DFT-PBE predicts that hafnium tungsten aluminum carbide (Hf3WAl2C2) [P3m1] has an E_f of -0.56 eV atom⁻¹.
DFT-r2SCAN gives barium nitride (Ba2N) [R-3m] (+2.4% biaxial (0001) strain at constant perpendicular cell length) a mean density of states in a window of roughly ±0.2 eV centred on EF of 0.467 states/eV per atom, an avg. Fermi velocity vF of 3.439 10⁵ m/s, a direction-averaged ωp of 2.126 eV, an in-plane Drude plasma frequency of 2.583 eV, a c-axis unscreened plasma energy of 0.452 eV and a bulk resistivity × MFP, directional mean of 43.88 10⁻¹⁶ Ω m².